Simulation summary

H₄NiO₂I₂ [Pmna, no. 53], external pressure of 2.5 GPa by r2SCAN+rVV10 -> maximum local spin moment 1.513 μ_B, median of the optical transition energies 7.131 eV
TiGeO₄ [C2/m, no. 12] by PBEsol -> onset energy of strong light absorption (abs. coeff. 10/μm) 3.229 eV, optical reflectivity at a wavelength of 589 nm 18.57 %, optical constant n at 589 nm 2.515, optical constant k at λ = 589 nm 0.000, optical constant n at 193 nm 2.301, optical constant k at λ = 193 nm 0.974
intermetallic Mo₃Al₃Co₂ [Pmm2, no. 25] by MACE-MPA-0 (machine-learned potential) -> V/N 14 Å³ per atom
CrNi₂Te₄ (chromium nickel telluride) [C2/m, no. 12] by MACE-MPA-0 (machine-learned potential) -> min. optical phonon freq. at Γ (imag. as negative) 58.82 cm⁻¹
Y₃AlTe₆ (yttrium aluminum telluride) [R3̄, no. 148] by SG4 -> formation energy from the elements -1.1 eV/atom
CaYSe₂ (calcium yttrium selenide) [R3̄m, no. 166], +4.5% isotropic strain within the (0001) plane by PBEsol -> optical reflectivity at a wavelength of 589 nm 9.234 %, optical constant n at 589 nm 1.698, optical constant k at λ = 589 nm 0.451, optical constant n at 193 nm 1.968, optical constant k at λ = 193 nm 2.038
Nb3Al2Mo4 [P-3m1] by MACE-MPA-0 (machine-learned potential) -> VRH shear modulus G 56.80 GPa, VRH Young's modulus 155.3 GPa, C11 277.3 GPa, C12 155.6 GPa, C13 143.3 GPa, C33 318.1 GPa
In₅AlP₃Sb₃ [Amm2, no. 38], +2.4% uniaxial strain parallel to [010] by PBEsol -> density of states within about 0.4 eV of the Fermi energy 0.376 states/eV per atom, ΔE vs. the undeformed cell 4.752 meV/atom, uniaxial stress (tension positive) 2.680 GPa